[r2SCAN-L] NbSn2Se2S4 (space group C2/m): density of states within about 0.4 eV of the Fermi energy = 0.316 states/eV per atom
[HSE06] cesium sodium lead fluoride CsNaPbF₆ (space group P312, trigonal), neutral F-site vacancy, 27-atom cell, from the pure elements: formation energy E_f = 3.21 eV